{"formula": "tetragonal GeO2", "case": "W at the Ge position (W_Ge), defect charge +1, spin moment 1 μB, 1×10²⁰ defects per cm³, phonon-electron scattering not included", "xc": "r²SCAN + T-matrix and Boltzmann transport", "remark": "this method missed its lab check on dopants that give free carriers; leaves out scattering by the defect's spin or reorientation", "mean phonon-defect scattering rate at 1.5 THz (mass perturbation only) [ns⁻¹]": 0.46, "mean phonon-defect scattering rate at 2 THz (mass perturbation only) [ns⁻¹]": 1.8, "mean phonon-defect scattering rate at 3 THz (mass perturbation only) [ns⁻¹]": 22, "mean phonon-defect scattering rate at 4 THz (mass perturbation only) [ns⁻¹]": 130, "mean phonon-defect scattering rate at 6 THz (mass perturbation only) [ns⁻¹]": 46, "mean phonon-defect scattering rate at 8 THz (mass perturbation only) [ns⁻¹]": 31}
{"formula": "monoclinic Ga2O3", "case": "K at the Ga position (K_Ga), octahedrally coordinated Ga site, q = -2, defect density 1e20 cm⁻³, without phonon-carrier scattering", "xc": "PBEsol (partly with r²SCAN force constants) + T-matrix and Boltzmann transport", "remark": "the same calculation in r2SCAN missed its lab check on dopants that give free carriers", "mean phonon-defect scattering rate at 1.5 THz (mass perturbation only) [ns⁻¹]": 0.089, "mean phonon-defect scattering rate at 2 THz (mass perturbation only) [ns⁻¹]": 0.33, "mean phonon-defect scattering rate at 3 THz (mass perturbation only) [ns⁻¹]": 1.3, "mean phonon-defect scattering rate at 4 THz (mass perturbation only) [ns⁻¹]": 9.2, "mean phonon-defect scattering rate at 6 THz (mass perturbation only) [ns⁻¹]": 21}